According to HSE06, iodine-site tellurium in RbGeBr2I (#11) (1 out of 6) (remark: doubtful: it includes the strain energy of another functional's geometry) has a substitution energy of 1.7 eV. At the r2SCAN level, HgZn4S2Te3 (#8) shows a lattice constant a of 13.93 Å, a lattice constant b of 4.170 Å and a lattice constant c of 10.25 Å. At the HSE06 level, CaMg2CdTeSe3 (#71) shows a volume of 24 Å³/atom. At the r2SCAN level, a (11-20)-oriented surface of Sr-Ag-Cu compound SrAgCu (#187) (film thickness 13.4 Å) shows a density of states within about 0.2 eV of the Fermi level of 0.359 states/eV per atom. According to MGGAC, VSnS3Te (P3m1) has a density of states within about 0.4 eV of the Fermi level of 0.243 states/eV per atom, a spin polarisation near the Fermi level of 70.58 % and a largest spin moment on one atom of 1.575 μB. According to r2SCAN, a (100)-oriented surface of AlZrTaO6 (aluminum zirconium tantalum oxide) (#102) (film thickness 9.3 Å) has a surface energy of 1.3 J/m2. At the PBEsol level, lanthanum-site yttrium in La-Ir compound LaIr (#194) (1 out of 16) shows a substitution energy of 0.0 eV. According to optPBE-vdW, a (100)-oriented surface of Ti2W2CN (#119) (film thickness 8.4 Å) (remark: doubtful: it includes the strain energy of another functional's geometry) has a surface energy of 2.2 J/m2. At the r2SCAN level, a (110)-oriented surface of L10 TaIr (film thickness 10.1 Å) shows a work function of 4.7 eV. At the PBEsol level, a two-dimensional structure of GaBNP shows an electron affinity of 4.1 eV. According to r2SCAN, Rb2Li2Zn2Te3S (#5) has a mean electron effective mass of 0.22 m_e. At the PET-OMat-S (machine-learned potential) level, Cd2Zn3Se2Te3 (Cm) shows a lowest optical phonon at the zone centre (negative if imaginary) of 40.82 cm⁻¹. At the PBEsol level, Pd substituting for Ir in IrAl3 (P63/mmc) (25% Pd) shows a density of states within about 0.4 eV of the Fermi level of 0.268 states/eV per atom. According to r2SCAN, yttrium-site gadolinium in ThSi2-type YSi2 (1 out of 10) has a density of states within about 0.4 eV of the Fermi level of 0.429 states/eV per atom, a spin polarisation near the Fermi level of -0.79 %, a net spin moment of the cell of 6.929 μB and a largest spin moment on one atom of 6.799 μB. At the SevenNet-0 (machine-learned potential) level, a neutral missing carbon atom (site 4 of 4) in Nb3Mo3Al2C4 (niobium molybdenum aluminum carbide) (#156) (48-atom supercell, referenced to the pure elements) shows a formation energy of 0.3 eV. At the OFR2 level, ruthenium-site silver in Ru-Cu-Al compound RuCuAl4 (#139) (1 out of 4) shows a density of states within about 0.4 eV of the Fermi level of 0.402 states/eV per atom.